According to HSEsol, HfNb2TaC4 (space group P2/m) has a calculated energy band gap of 0.00 eV.
At the DFT (LDA) level, InGa3Al2P2As4 (space group P1, triclinic) shows a calculated energy band gap of 0.98 eV.
At the HSEsol level, CsRbPdH2 (space group R3m, rhombohedral) shows a calculated energy band gap of 2.61 eV.
According to TM, InRuAs (space group P-62m, hexagonal) (in the unit cell of MgRuAs) has a calculated energy band gap of 0.00 eV.
According to HSE12s, Ti2Nb2SeS (space group Imma, orthorhombic) (+1.12% shear deformation between [010] and [001]) has a calculated energy band gap of 0.00 eV.
According to mBEEF, TiSnS4 (space group I-4) (on the lattice of HfSnS4) has a calculated energy band gap of 1.34 eV.
According to DFT-HSE06, Ag2ZnGeTe4 (space group I-4, tetragonal) has a calculated energy band gap of 0.87 eV.
At the DFT-r2SCAN level, LaNdRh4Pt6 (space group Immm, orthorhombic) shows a calculated energy band gap of 0.00 eV.
According to DFT-r2SCAN, In7P2As2Sb3 (space group R3m, rhombohedral) (uniaxial [0001] strain of -1.2%) has a calculated energy band gap of 0.00 eV.
At the DFT-HSE06 level, PdPt5 (space group C2/m, monoclinic) shows a calculated energy band gap of 0.00 eV.
According to DFT-HSE06, Cu2HgSiS4 (space group Pc, monoclinic) has a calculated energy band gap of 1.96 eV.
At the DFT-PBEsol level, Cs4Sn4Br5Cl7 (space group Pm, monoclinic) shows a calculated energy band gap of 2.73 eV.
According to evGW@r2SCAN, AlBiSbInO6 (space group R3, rhombohedral) (under 2 GPa) has a calculated energy band gap of 4.58 eV.
At the HSEsol level, La3PSeS (space group C2, monoclinic) shows a calculated energy band gap of 0.00 eV.
Measurements on SbSeBr (SbSI type, Pnma) find a band gap of 1.84 eV. At the HSE06+D3(BJ) level, SbSeBr (space group P63mc, hexagonal) shows a calculated energy band gap of 1.27 eV.
At the mBJ level, PoO2 (space group Fm-3m, cubic) ((001)-plane biaxial strain: +3%, cell clamped out of plane) shows a calculated energy band gap of 2.32 eV.